Within r2SCAN+D3(BJ)-ATM, a neutral Al-on-P antisite (site 3 of 4) in In7AlP4As4 (space group Pm) (32-atom cell, from the pure elements) (remark: doubtful) is found to have a formation energy of 2.54 eV.
Within N12, a neutral Si-on-Sn antisite (site 2 of 2) in Sn2Si5CGe6 (space group P1) (28-atom cell, from the pure elements) (remark: doubtful: it includes the strain energy of another functional's geometry) is found to have a formation energy of -0.37 eV.
Within DFT-PBEsol, a neutral As-on-Ga antisite defect (As_{Ga}) (site 5 of 5) in ordered Ga2.5Al1.5N3As (space group P3m1, no. 156) (48-atom simulation cell, with respect to the elemental phases) (remark: doubtful) is found to have a formation energy of 2.42 eV.
Within r2SCAN+rVV10, a neutral O interstitial defect (O_{i}) in CsPb2F5 (space group I4/mmm, no. 139) (32-atom simulation cell, with respect to the elemental phases) is found to have a formation energy of 1.41 eV.
A neutral vacancy on the W sublattice (V_{W}) in Nb3W (space group R-3m, no. 166) (32-atom host supercell, Nb-rich regime) was studied in DFT-r2SCAN, where its formation energy equals 3.42 eV.
A neutral Al-on-Ga antisite defect (Al_{Ga}) (site 2 of 2) in Ga4Al3Sb7 (space group P1, no. 1) (28-atom simulation cell, with respect to the elemental phases) was studied in SOGGA, where its formation energy equals 0.12 eV.
A neutral vacancy on the N sublattice (V_{N}) (site 5 of 7) in InGa7N7As (space group Pm, no. 6) (32-atom simulation cell, with respect to the elemental phases) was studied in DFT-PBEsol, where its formation energy equals 3.04 eV.
A neutral W-on-Ti antisite defect (W_{Ti}) in ordered TiW0.5Mo0.5S4 (space group Imm2, no. 44) (24-atom simulation cell, with respect to the elemental phases) was studied in r2SCAN+D3(BJ), where its formation energy equals 1.97 eV.
A neutral Si-on-Al antisite defect (Si_{Al}) in CaIrAl4Si2 (space group P4/mmm, no. 123) (32-atom simulation cell, with respect to the elemental phases) was studied in DFT-PBEsol, where its formation energy equals 0.50 eV.
A neutral H vacancy (site 1 of 2) in HfSeH2 (space group R3m) (32-atom cell, from the pure elements) was studied in N12 (remark: doubtful: it includes the strain energy of another functional's geometry), where its formation energy equals 0.61 eV.
A neutral Cl-on-Br antisite defect (Cl_{Br}) (site 1 of 2) in InClBr2 (space group C2, no. 5) (32-atom simulation cell, with respect to the elemental phases) was studied in rVV10, where its formation energy equals -0.24 eV.
A neutral native Ag interstitial (Ag_{i}) in Mg2AgInS4 (space group Cm, no. 8) (32-atom simulation cell, with respect to the elemental phases) was studied in DFT-HSE06 (remark: doubtful: it includes the strain energy of another functional's geometry), where its formation energy equals 2.09 eV.
A neutral native Be interstitial (Be_{i}) in BeCdSe2 (space group P-4m2, no. 115) (32-atom simulation cell, with respect to the elemental phases) was studied in DFT-HSE06 (remark: doubtful: it includes the strain energy of another functional's geometry), where its formation energy equals 2.75 eV.
Within DFT-r2SCAN, a neutral vacancy on the Sc sublattice (V_{Sc}) in ScTi3As2 (space group I4mm, no. 107) (30-atom simulation cell, with respect to the elemental phases) is found to have a formation energy of 3.48 eV.
Within r2SCAN+SOC, a neutral Zn-on-Mg antisite defect (Zn_{Mg}) in SrMgPt2Zn (space group I-4m2, no. 119) (25-atom simulation cell, with respect to the elemental phases) (remark: doubtful: it includes the strain energy of another functional's geometry) is found to have a formation energy of 0.34 eV.
Within mBEEF, a neutral Zr-on-Pd antisite defect (Zr_{Pd}) in ZrPdAg (space group P63/mmc, no. 194) (36-atom simulation cell, with respect to the elemental phases) (remark: doubtful: it includes the strain energy of another functional's geometry) is found to have a formation energy of 2.56 eV.